DFT results

monoclinic Ba2GePt6Sn (space group No. 12), 119Sn Mössbauer parameters by r²SCAN -> isomer shift at Sn nuclei (CaSnO3 or SnO2 standard) 1.49 mm/s, Mössbauer quadrupole splitting of tin 1.22 mm/s, main component V_zz of the EFG tensor at Sn -14.7 ×10²¹ V/m², asymmetry parameter η of the Sn EFG tensor 0.02